Calculated properties

| Crystal | Space group | Case | Theory | Remark | Result |
|---|---|---|---|---|---|
| rutile hafnium(IV) oxide (001) surface | No. 136 | slab thickness = 8.1 Å | LDA | - | E_surf 2.48 J/m2 |
| LiZnP | - | (110) film, about 8 Å thick | PBEsol | - | E_vac − E_CBM 2.77 eV |
| Pb5S4Se | No. 12 | - | PBE | - | theoretical energy band gap 0.48 eV |
| K2TaNbO6 | No. 6 | Zr substituting for Ta (Zr_Ta), 1 out of 4 | r2SCAN | doubtful | net magnetic moment of the simulation cell (spin only) 0.144 μB; max. atomic spin moment ms 0.053 μB |